Computed values

compound, symmetry, system, method, remark, net p spin on the atom (in its PAW sphere) [electrons]
cubic yttrium(III) oxide, -, "Si_{Y}–N_{O} pair, charge -1, spin 1/2, on the Y site with 6 O at a mean 2.28 Å, about C1 symmetry, nucleus: O with 4 Y at 2.22 to 2.38 Å, 2.38 Å from the atom with the most spin", HSE, this charge is never the stable one, 0.013
HfSiO4 (hafnium(IV) silicate), "I41/amd, No. 141", "N_{O}–F_{O} pair, charge -1, spin 1/2, about Cs symmetry, nucleus: O with 1 Si at 1.66 Å and 2 Hf at 2.14 Å, 2.7 Å from the atom with the most spin", HSE, this charge is never the stable one, 0.049